{"formula": "substrate-free Hf0.5Zr0.5O2 film 6 cation layers thick, cut parallel to the (100) plane of the antipolar Pbca crystal", "case": "Miller indices referred to a 10.0 × 5.2 × 5.1 Å cell, alternating Hf and Zr planes, 2 H2O adsorbed per 27 Å² cell on each surface", "xc": "r2SCAN+rVV10", "remark": "not checked against measurements", "effective coordination number in cation layer 1 from the surface, averaged over both faces": 6.8, "effective coordination number in cation layer 2 from the surface, averaged over both faces": 6.8, "effective coordination number in cation layer 3 from the surface, averaged over both faces": 6.9}
{"formula": "amorphous HfO2 with 6.7×10¹⁴ OH/cm²", "case": "reaction O-[C3H9Si]* + Hf(NEtMe)4 → O-Hf(NEtMe)3* + [C3H9Si]NEtMe (Hf(NEtMe)4 = tetrakis(ethylmethylamido)hafnium) at a full inhibitor layer of (dimethylamino)trimethylsilane (bound by SiMe3(NMe2) + H* → SiC3H9* + C2H7N; 2.5 per nm²), less one molecule per cell,, at a gas pressure of 10 Pa, in a 1.19 nm² simulation cell", "xc": "transition-state theory on optB88-vdW//r2SCAN+rVV10", "remark": "not checked against measurements; crowded by its periodic images; one patch of a glass that a learned potential made; other bonds change too; with estimated vibrations", "log10 of the forward rate constant from the adsorbed state (s⁻¹) at 250 °C": -5.1}
{"formula": "methylated a-SiO2 (SiOCH model) with 2.8 Si-CH3 and 1.4 OH per nm²", "case": "reaction Mo(cht)(CO)3 → Mo(cht)(CO)2* + CO (Mo(cht)(CO)3 = tricarbonyl(cycloheptatriene)molybdenum), at a gas pressure of 10 Pa, in a 1.45 nm² simulation cell", "xc": "transition-state theory on optB88-vdW//r2SCAN+rVV10", "remark": "r2SCAN+rVV10 missed its lab check on sticking probabilities; one patch of a glass that a learned potential made; the slab may have a lower form; with estimated vibrations", "activation energy of the reaction from the adsorbed state, from the local Arrhenius slope at 250 °C [eV]": 1.72, "log10 of the forward rate constant from the adsorbed state (s⁻¹) at 250 °C": -3.4, "log10 of the rate constant of the reverse reaction in s⁻¹ at 250 °C": 11.5, "log10 of the reactive sticking coefficient at 250 °C": -13.4}
{"formula": "surface reaction AlHI* → AlI* + H* on the Al-terminated γ-TiAl(110) surface", "xc": "harmonic transition-state theory on optB88-vdW//rev-vdW-DF2", "remark": "the same calculation in rev-vdW-DF2 missed its lab check on barriers; no saddle, as the path falls straight to the products", "log10 k_fwd (s⁻¹) at 200 °C": 11.7, "log10 k_fwd (s⁻¹) at 300 °C": 11.9, "log10 k_fwd (s⁻¹) at 400 °C": 12.0, "base-10 logarithm of the per-site reverse rate constant in s⁻¹ at 300 °C and unit coverages": 7.6}
{"formula": "the reaction WOCl4(g) + 5/2 Si2H6(g) → WSi2(s) + 2 SiCl2(g) + SiO(g) + 15/2 H2(g)", "xc": "RPBE//rev-vdW-DF2", "remark": "this method missed its lab check, putting depositions too far uphill", "electronic reaction energy ΔE_r [eV]": 1.19, "reaction free energy at 200 °C with each gas at 1 bar [eV]": -3.11, "reaction free energy at 300 °C with each gas at 1 bar [eV]": -3.91, "reaction free energy at 400 °C with each gas at 1 bar [eV]": -4.72}
{"formula": "missing O atom near the interface of a Si4O5N2 film on Si(001)", "case": "0.3 Å into the amorphous Si4O5N2 from interface 1, total charge 0, reaction: Si-Si + HF → Si-F + H-Si", "xc": "r2SCAN + harmonic transition-state theory", "remark": "one path at one site in one model; only H's modes are counted; no tunnelling; not checked against measurements", "factor by which the reverse reaction is faster with hydrogen than with deuterium at 125 °C": 2.4, "factor by which the reverse reaction is faster with hydrogen than with deuterium at 400 °C": 1.8}
{"formula": "thermal ALD of Ru on Ru(0001) from Ru(MeCp)2, then O3, then H2", "case": "doses: 10 Pa for 2 s then 100 Pa for 10 s then 100 Pa for 10 s, with 5 s purges", "xc": "a mean-field microkinetic model on RPBE//rev-vdW-DF2 (worse than guessing on published processes)", "remark": "this model missed its lab check; the model has no sink for the precursor's carbon, so any that stays limits growth; no growth of Ru; that may be false, as this functional puts deposition too far uphill", "net growth per cycle of ruthenium at a deposition temperature of 200 °C [atoms/nm²]": 0.00, "net growth per cycle of ruthenium at a deposition temperature of 300 °C [atoms/nm²]": 0.00}
{"formula": "perovskite SrTiO3 with 4 Ba for Sr in 8 formula units", "case": "one quasi-random cell, (001) film at +2% biaxial strain, space group Ama2", "xc": "r2SCAN+rVV10", "remark": "not checked against measurements; for one orientation of the dopants", "oxygen character of the valence-band-edge states": 0.99, "Ti contribution to the conduction band minimum": 0.92, "O contribution to the conduction band minimum": 0.07}
{"formula": "lanthanum-doped wurtzite Al0.75Sc0.25N (8.33% of cation sites)", "case": "(0001) film, +3% biaxial strain, Al32Sc12La4N48 SQS cell, homogeneous polarization switching via the h-BN-like structure", "xc": "HSE06 on r2SCAN+rVV10 geometries", "remark": "not checked against measurements", "ΔE_sw (switching barrier) [meV per formula unit]": 174.8}
{"formula": "monoclinic zirconium oxide", "case": "F interstitial adjacent to a substitutional Si impurity at the Zr site, charge -1, atom: O with 1 Si at 1.60 Å and 2 Zr at 2.14 to 2.23 Å, 1.6 Å from the defect", "xc": "HSE06 ΔSCF on r2SCAN geometries", "remark": "such values missed their lab check", "O 1s binding energy shift with respect to the corresponding site in the pristine bulk [eV]": 1.38, "O 1s BE shift referenced to the mean over O sites in the pristine host [eV]": 1.13}
{"formula": "uncovered Pt(111) substrate", "case": "one impact of a neutral 6.8 eV Xe atom, incident angle 45° (0° = normal), undeflected path 1.17 Å from one Pt and 1.94 Å from a second, both in the topmost layer, sample at 0 K", "xc": "r2SCAN molecular dynamics", "remark": "one trajectory, not a mean", "total kinetic energy of the atoms remaining at the end of the 400 fs trajectory [eV]": 1.30, "potential-energy increase ΔE_p in the final frame, at 400 fs [eV]": 1.05, "total energy absorbed by the damping that represents the bulk at the final time of 400 fs [eV]": 0.76}
{"formula": "the aqueous equilibrium [Sb(OH)4]⁻ + C4H6O6 ⇌ [Sb(C4H3O6)(OH)(H2O)]⁻ + 2 H2O", "case": "ligand, in any protonation state: L-tartrate", "xc": "PBE0-D3(BJ)/SMD//B3LYP-D4 with 12 explicit outer waters", "remark": "not checked against measurements, and ωB97M-V/SMD's mean absolute error on binding constants is 1.8 log units", "log_10 K (25 °C)": 14.8}